First-principles data

Sc6Rh5In (Immm) was studied in r2SCAN, where its average partial charge on scandium by Bader partitioning equals 1.56 e, its average partial charge on rhodium by Bader partitioning equals -1.70 e and its average partial charge on indium by Bader partitioning equals -0.85 e. Within r2SCAN, CaAg2Zn2 (I4/mmm) is found to have a plasma frequency ωp of 5.70 eV, a root mean square (RMS) electron velocity on the Fermi surface of 7.56 ×10⁵ m/s, a product of electrical resistivity ρ and carrier mean free path λ of 12.3 ×10⁻¹⁶ Ω m², a smallest intraband plasma frequency of 5.50 eV, a largest intraband plasma frequency of 5.79 eV and a ρλ along the most favorable axis of 11.7 ×10⁻¹⁶ Ω m². MgAgZn2 (Pmmn) was studied in r2SCAN (remark: metallic, and in good metals electrons carry most of the heat), where its K/μ equals 2.46, its longitudinal wave velocity equals 4.21 km s⁻¹, its shear sound velocity equals 2.16 km s⁻¹, its average sound velocity equals 2.42 km s⁻¹, its ΘD equals 286 K and its minimum lattice thermal conductivity equals 0.75 W/(m K). Within r2SCAN, YCu2 (Imma) is found to have an average partial charge on yttrium by Bader partitioning of 1.63 e and an average partial charge on copper by Bader partitioning of -0.81 e. VI2Br (C2/m) was studied in r²SCAN+U+rVV10, where its in-plane hole effective mass equals 1.0 m_e, its mdh* equals 1.1 m_e, its effective DOS Nv (T = 300 K) equals 3.1e+19 per cm³, its energy offset ΔE to the next same-spin valence band equals 0.27 eV and its energy offset to the valence-band maximum of the other spin channel equals 0.25 eV. Within r2SCAN, KCd2F6 (P-31m) is found to have a magnetic moment at the Cd site of 0.11 μB and a magnetic moment at the F site of 0.14 μB. Y2Ni3RhGa4 (P-4m2) was studied in r2SCAN, where its ε2^inter(0.5 eV) equals 81, its ε2^inter(0.75 eV) equals 45, its ε2^inter(1 eV) equals 33, its ε2^inter(1.25 eV) equals 23, its ε2^inter(1.5 eV) equals 19 and its ε2^inter(2 eV) equals 15. Na2SrP2S6·8H2O (C2/c) was studied in r²SCAN+rVV10, where its S 3p electron count per atom (filled states) equals 4.6 and its VBM-referenced center of mass of the occupied S 3p partial DOS equals -1.57 eV. CsK2BO3 (Pmmn) was studied in r2SCAN, where its mean Cs Bader volume equals 35.1 Å3, its mean K Bader volume equals 18.6 Å3, its mean B Bader volume equals 1.7 Å3 and its mean O Bader volume equals 18.0 Å3. PrNi2Ge2 (I4/mmm) was studied in r2SCAN, where its average partial charge on praseodymium by Bader partitioning equals 1.58 e, its average partial charge on nickel by Bader partitioning equals -0.32 e and its average partial charge on germanium by Bader partitioning equals -0.46 e. Within r2SCAN, LaCu2Ga2 (I4/mmm) is found to have an elastic modulus c11 of 153 GPa, an elastic modulus c12 of 35.2 GPa, an elastic modulus c13 of 79.8 GPa, an elastic modulus c33 of 120 GPa, an elastic modulus c44 of 58.1 GPa and an elastic modulus c66 of 21.3 GPa. IrGaGe2 (Cmcm) was studied in r2SCAN (remark: metallic, and in good metals electrons carry most of the heat), where its K/μ equals 2.14, its longitudinal wave velocity equals 4.71 km s⁻¹, its shear sound velocity equals 2.53 km s⁻¹, its average sound velocity equals 2.82 km s⁻¹, its ΘD equals 330 K and its minimum lattice thermal conductivity equals 0.84 W/(m K).